First-principles data

MS-PBEl predicts that Si2SnGe (space group Cc, no. 9) (+2% uniaxial strain along [001]) has an average volume per atom of 24.4 Å3/atom.

MACE-MPA-0 (machine-learned potential) predicts that ZrAu2Zn (space group P4/mmm) (remark: without LO-TO splitting) has a highest-frequency Γ mode without LO–TO splitting of 153 cm^-1.